Calculated properties

r2SCAN meta-GGA predicts that Si at the coincidence interface of Rh(111) with Ti(0001) (one solute atom per 1.00 nm², matched at 16:13 surface cells, rotated by 13.9°, Ti strained by 1.6% and 1.6%) (remark: not checked against measurements; an idealized interface, with no sites tried inside the Ti; a lower structure may exist; the conductor would break within itself first) has an energy of segregation to the free titanium fracture surface from substitutional solution in bulk rhodium (negative when exothermic) of 1.20 eV.

r2SCAN meta-GGA gives Pt-doped Σ3 (112)[1-10] symmetric tilt grain boundary of fcc Rh (solute concentration at the boundary of 1 atom/0.71 nm²) (remark: not checked against measurements) a ΔE_seg,FS from substitutional bulk Rh, solute in as-cleaved position, negative if bound of -0.28 eV.